First-principles data

## Janus SnSSe, freestanding sheet, 1 layer thick
LDA results
electron band mass: 0.32 m0

## SnGeSe3 in P21/c, sheet, 1 layer
r2SCAN+rVV10 results
electron band mass: 0.76 m0